Calculated properties

Pd₂Pt₂SiGe (space group P3m1, #156), 2 + 2 superlattice by DFT-PBEsol => heat of formation -0.60 eV atom⁻¹
Ba₂Au₂In (space group Immm, #71) by MS-PBEl (remark: doubtful: it includes the strain energy of another functional's geometry) => heat of formation -0.66 eV atom⁻¹
NaLiTiCrSe₄ (space group P2, #3), 2 + 2 superlattice by DFT (LDA) (remark: doubtful: it includes the strain energy of another functional's geometry) => heat of formation -0.92 eV atom⁻¹
MnNiAl₂ (space group P4/mmm, #123) by MACE-MPA-0 (machine-learned potential) => heat of formation -0.48 eV atom⁻¹